DFT results

crystal; case; method; remark; ΔETS vs. isolated reactants [eV]; ΔE‡_rev (adsorbed products → TS) [eV]
α-cristobalite SiO2(101) with 4.9 single silanols per nm²; "etch step (*O)2(*S)SiF + HF(g) + NH3(g) → (*O)2SiF2 + *SH + NH3(g) (HF breaking the Si-S back bond, with NH3 as the proton's relay; S in place of one of the site's O neighbours), 1.63 nm² cell"; HSE06-D3(BJ)//r2SCAN+rVV10 with a ωB97M-V cluster correction; r2SCAN+rVV10 missed its lab check on barriers; -0.42; 0.46